First-principles data

guanine (C₅H₅N₅O) / HSE / calculated direct band gap 3.92 eV / calculated electronic band gap Eg with SOC included 3.92 eV
tetragonal LiPdH (space group P4/mmm) / r²SCAN / Drude plasma energy ħΩ_p 5.86 eV / √⟨v_F²⟩ 9.75 ×10⁵ m/s / ρ0 × λ 14.8 ×10⁻¹⁶ Ω m² / minimum plasma frequency 5.45 eV / maximum Drude plasma frequency 6.06 eV / ρ0λ along the best axis 14.6 ×10⁻¹⁶ Ω m²